First-principles data

Formula; Case; Method; Remark; Result
Tl-substituted R3m InGaZnO₄ (Zn-site fraction 6.25%, dopant density 7.7×10²⁰ cm⁻³); Ga and Zn ordered into separate layers, periodic impurities in the neutral charge state, lattice vectors from r2SCAN before doping, SOC off; r²SCAN; not checked against measurements; "unfolded spectral weight at the Fermi level 58 %; projection of the band onto Tl atoms at the Fermi surface 19 %; projected weight of the undoped band on the atom to be replaced, at the Fermi surface 0.5 %"
heavily arsenic-doped ZnSe (F-43m, 1.4×10²¹ dopant atoms/cm³ on 6.25% of the selenium sites); neutral dopants arranged periodically, fixed undoped r2SCAN cell, without spin-orbit interaction; LAK on r²SCAN geometries; not checked against measurements; "unfolded spectral weight at the Fermi level 58 %; projection of the band onto As atoms at the Fermi surface 20 %; projected weight of the undoped band on the atom to be replaced, at the Fermi surface 4.8 %"